SnPt₆Ta (No. 123), -1.5% biaxial strain in the (001) plane | PBEsol | mean atomic volume: 16 A^3/atom
Sr3CaO12 (C2) | HSE06 | effective mass of electrons: 1.26 mₑ
MoWTiHf2N5 (Imm2) | r2SCAN (remark: doubtful: it includes the strain energy of another functional's geometry) | heat of formation: -1.2 eV per atom
Ac₂O₃ (No. 164) | OFR2 | effective mass of electrons: 0.32 mₑ
Sr₂SbTaO₆ (No. 148), at 6 GPa | GW (G0W0 from PBEsol) | theoretical direct gap Eg,dir: 2.144 eV
RbMg4Sb3 (P4/mmm), +1% uniaxial strain along [001] | r2SCAN+D4 | hole effective mass (harmonic mean over directions): 0.561 mₑ | E_strain: 0.321 meV/atom | tension-positive uniaxial stress: 0.331 GPa
V7Cu (I4/mmm) | r2SCAN | density of states N(E) averaged over approximately EF ± 0.2 eV: 1.136 states/eV per atom
C₂H₄O₂SSe (No. 7), -3% uniaxial strain along [010] | r2SCAN+D3(BJ) | theoretical energy band gap: 3.4 eV
HfIr₂Sc (No. 225) | HSE06 | mean atomic volume: 17 A^3/atom
Zr2IrNi (Amm2) | r2SCAN | density of states N(E) averaged over approximately EF ± 0.2 eV: 0.755 states/eV per atom | ⟨vF⟩: 3.452 10⁵ m/s
Al₄InNSb₄ (No. 160) | HSE06 | theoretical energy band gap: 0.0 eV
AlMg₂SbN₄ (No. 31), -0.75% uniaxial strain along [001] | PET-OMat-S+D3(BJ) (machine-learned potential) | mean atomic volume: 12 A^3/atom
PdPt₂Fe (No. 47), on the lattice of FePt2Ni | PBEsol (remark: doubtful) | magnetocrystalline anisotropy energy (positive for an easy axis): -0.321 meV/atom | MAE density (easy axis if positive): -3.920 MJ/m³
Rh₄TiMg₃ (No. 123), +3.6% uniaxial strain along [001] | r2SCAN | cell length a: 4.291 Å | c: 6.432 Å | density ρ: 7.465 g/cm^3 | mean NN distance: 2.664 Å | d_min(Mg–first shell): 2.645 Å | longest center-to-vertex distance in the Mg coordination polyhedron: 2.718 Å
Co₅Rh (No. 189) | PBEsol | heat of formation: 0.0 eV per atom
AuPt (No. 221) | LDA | mean atomic volume: 16 A^3/atom
Co₃WMo (No. 9) | r2SCAN | density of states N(E) averaged over approximately EF ± 0.2 eV: 0.882 states/eV per atom
ZrSeTe (No. 186) | MS2 | density of states N(E) averaged over approximately EF ± 0.2 eV: 0.184 states/eV per atom
SrPdNiZn5 (Imm2) | LDA (remark: doubtful: it includes the strain energy of another functional's geometry) | heat of formation: -0.2 eV per atom
Zn₄BeTe₅ (No. 82) | PET-MAD-S 1.6 (machine-learned potential) | bulk modulus B0: 49 GPa
AlLa₄SiNO₈ (No. 14) | LDA (remark: doubtful: it includes the strain energy of another functional's geometry) | heat of formation: -3.5 eV per atom
SnVW₂S₈ (No. 156) | HSE06 | net magnetization: 0.1 Bohr magnetons per atom
AlScY₂N₄ (No. 12) | LAK | hole effective mass (harmonic mean over directions): 0.457 mₑ
ordered Si₀.₅Ge₀.₃₇₅Sn₀.₁₂₅ (No. 38), at 2 GPa | HSE06 | cell length a: 3.966 Å | b: 7.960 Å | c: 11.25 Å | density ρ: 4.199 g/cm^3 | mean NN distance: 2.407 Å | d_min(Sn–first shell): 2.517 Å